Within PBEsol, InSn [Pm-3m, no. 221] is found to have a ΔHf of 0.02 eV per atom.
BaGa2O6Pb [R-3, no. 148] was studied in HISS, where its electron band mass equals 0.41 m_e.
Within sX-LDA, SiSn [Pmma] is found to have a computed bandgap of 0.00 eV.
CdO6Sn2Zn [R3, no. 146] was studied in HSE06, where its computed bandgap equals 2.72 eV.
Within PBEsol, Ir3O8Ti [R-3, no. 148] is found to have a stiffness matrix element C33 of 490.1 GPa, a stiffness matrix element C44 of 143.8 GPa, a Poisson's ratio νH in the Hill approximation of 0.300, a vL (polycrystal) of 6.742 km/s, a shear sound speed (polycrystalline) of 3.603 km/s and a ΘD (elastic) of 564.5 K.
Mg3AsClI2 [Pm] was studied in PBEsol, where its ΔHf equals -1.04 eV per atom.
Within optB88-vdW, CaHOF [R3m] (-0.8% biaxial strain in the (0001) plane) is found to have a ΔE vs. the undeformed cell of 0.703 meV per atom and an avg. in-plane stress (+ = tension) of -1.096 GPa.
CdZn2Zr [F-43m, no. 216] was studied in rSCAN, where its density of states within about 0.2 eV of the Fermi energy equals 0.364 states/eV per atom and its average electron speed at the Fermi level equals 5.123 10⁵ m/s.
In3SbSe2 [I4/mmm, no. 139] was studied in MACE-MPA-0 (machine-learned potential), where its B0 equals 40 GPa.
Within HSE06, CsH2I4K [I422, no. 97] (under 1 GPa) is found to have a unit-cell edge length a of 8.105 Å, a cell parameter along the c axis of 8.957 Å, a volumetric mass density of 3.847 g cm⁻³, a mean NN distance of 2.365 Å, a shortest bond length from H to its first coordination sphere of 1.899 Å and a longest H–neighbour distance in the first coordination sphere of 1.899 Å.
Ba2P [I4/mmm, no. 139] was studied in r2SCAN, where its ΔHf equals -0.95 eV per atom.
Within r2SCAN, GeIr3 [I4/mcm, no. 140] is found to have a volume per atom of 14.3 Å³ per atom.
Ga3HfNiZr [R3m, no. 160] was studied in HSE12s, where its computed bandgap equals 0.00 eV.
AlCaSr [P4/nmm, no. 129] was studied in HSE06, where its density of states within about 0.2 eV of the Fermi energy equals 0.635 states/eV per atom.
MnRu2Sn [Fm-3m, no. 225] was studied in OFR2 (remark: not the ground state), where its ΔHf equals -0.12 eV per atom.
Within MACE-MPA-0 (machine-learned potential), IrLiO2 [R-3m, no. 166] (remark: without LO-TO splitting) is found to have an ω_max(Γ) of 468 cm⁻¹.
Cs2HISe [P2_1/m, no. 11] was studied in HSE06, where its computed bandgap equals 4.06 eV.
HfMgO6Sc2 [R3, no. 146] was studied in PBEsol, where its ΔHf equals -3.40 eV per atom.
Within HSE06, AgGaY2 [P4/mmm, no. 123] (remark: doubtful: it includes the strain energy of another functional's geometry) is found to have a ΔHf of -0.53 eV per atom.
Within PBEsol, BrSbSr2 [I4_1/amd, no. 141] (remark: doubtful) is found to have a one-third of the trace of the high-frequency dielectric tensor of 7.375 and a long-wavelength refractive index n∞ averaged over polarisation directions of 2.716.
Within HSE12s, Rh2Ru [Immm, no. 71] is found to have a computed bandgap of 0.00 eV.
IrNbPtRh [Pmmm, no. 47] was studied in HSE06, where its computed bandgap equals 0.00 eV.
Ba2YPdO6 [Fm-3m] was studied in HSE06 (remark: doubtful: it includes the strain energy of another functional's geometry), where its ΔHf equals -2.10 eV per atom.
CdO6Sr2Zn3 [C2, no. 5] was studied in SevenNet-l3i5 (machine-learned potential), where its ΔHf equals -1.74 eV per atom.
Within vdW-DF3-opt2, Si7Sn3 [I-4m2, no. 119] (remark: doubtful: the average over energy may be far from the value at the Fermi level itself, and can even change the other way) is found to have a density of states within about 0.2 eV of the Fermi energy of 0.142 states/eV per atom.
Within r2SCAN, GaNSrZn [P4/nmm, no. 129] (remark: doubtful) is found to have a density of states within about 0.2 eV of the Fermi energy of 0.262 states/eV per atom.
Within PBEsol, Cd2GeS4 [I-42m] is found to have a hole effective mass mh* harmonically averaged over directions of 0.879 m_e.
OSe2VY [C2/m, no. 12] was studied in AM05+U, where its net spin moment equals 0.41 Bohr magnetons per atom.
Within PBEsol, antiperovskite AlCLa3 is found to have a density of states within about 0.2 eV of the Fermi energy of 0.796 states/eV per atom.
Within OFR2, AuPt2 [Fmmm, no. 69] is found to have a density of states within about 0.4 eV of the Fermi energy of 1.100 states/eV per atom.
Within rev-vdW-DF2, ClSbSe [P6_3mc, no. 186] (remark: without LO-TO splitting) is found to have an ω_max(Γ) of 232 cm⁻¹.
BiO8V2Y [I-4m2, no. 119] was studied in PET-OMAD-S (machine-learned potential), where its B0 equals 125 GPa.